Simulation summary

| Compound | Symmetry | System | Functional | Result |
|---|---|---|---|---|
| monoclinic RhGeTe | No. 14 | - | r²SCAN+rVV10 | bulk modulus 122 GPa |
| rhombohedral ThHfN2 | No. 166 | - | r2SCAN | formation energy -1.8 eV/atom |
| orthorhombic TiTa11WSi3B14 | No. 59 | - | r2SCAN | energy above competing phases 12 meV/atom |
| cubic Ca4Bi2Se | No. 227 | - | a learned potential, on a structure that the potential relaxed and DFT didn't | volume by a learned potential, on a structure that it relaxed and DFT didn't 38.00 Å³ per atom; formation energy by a learned potential, on a structure that it relaxed and DFT didn't -1.139 eV per atom; energy above rivals by a learned potential, on a structure that it relaxed and DFT didn't 229 meV per atom |
| monoclinic Sn3GeSe4 | No. 6 | - | HSE06 | theoretical band gap 0.9 eV |
| hexagonal SrZnSi | No. 194 | (11-24) surface | r2SCAN | surface energy 0.9 J/m2 |
| monoclinic Cu16Zn7InSn8NTe7Se24 | No. 8 | - | HSEsol | density 5.87 g/cm³ |
| Ge2MoN4 | P63/mmc | - | HSE06 | theoretical least direct gap 2.04 eV; theoretical band gap with spin-orbit coupling 1.25 eV |
| monoclinic Na3BN2 | No. 14 | neutral vacant N site | r2SCAN | change of the net moment by a vacancy 0.00 μB |
| Ba3BiO5 | P4/m | - | r²SCAN+rVV10 | density 6.77 g/cm³; energy above competing phases 41 meV/atom; cohesive energy 4.96 eV/atom |
| rhombohedral NaPaO3 | No. 161 | - | r2SCAN | shear modulus 55 GPa; Young's modulus 139 GPa |
| Ca3Si2Se6 | C2/m | (11-1) surface | r2SCAN | surface energy 0.5 J/m2 |